Calculated properties

[LDA] monoclinic magnesium metagermanate (MgGeO3) (space group C2/m), (0 0 1) facet, 6.2 Å film: CBM depth below vacuum = 4.42 eV
[PBEsol] PbSn2Se3 (space group P-3m1), (11-20) surface, 4.2 Å film: CBM depth below vacuum = 3.53 eV